DFT results

We ran HSE on MgY2Te4(0 0 1) in C2/m, #12 (13.1 Å slab) and found that its calculated band-gap energy is 0.68 eV.
We ran MS0 on a neutral Ga-on-In antisite in InGa2As3 in Pmm2 (24-atom cell, from the pure elements) (remark: doubtful: it includes the strain energy of another functional's geometry) and found that its E_f is -0.25 eV.
When LiLaSn2(1 0 0) in Cmcm, #63 (11.3 Å slab) is calculated with HSE (remark: doubtful: it includes the strain energy of another functional's geometry), the specific surface energy is 0.83 J/m².
When Hf4FeSi(1 0 1) in P4/mcc, #124 (6.1 Å slab) is calculated with DFT-LDA, the mean density of states in a window of roughly ±0.2 eV centred on EF is 1.195 states/eV per atom.